1. slab model of the monoclinic ZrO$_2$ ($\bar{1}$01) surface (P21/c, free-standing, 4 cation layers), bare surfaces: r2SCAN+rVV10 (remark: not checked against measurements; the film left that phase as it relaxed, and what it became depends on the search) surface excess stress per side of the slab, parallel to the 5.23 Å cell axis (negative if compressive) -2.42 N/m, surface excess stress per side of the slab, at right angles to the 5.23 Å cell axis (negative if compressive) 1.34 N/m, magnitude of the excess shear stress per face along the 5.23 Å cell edge 0.01 N/m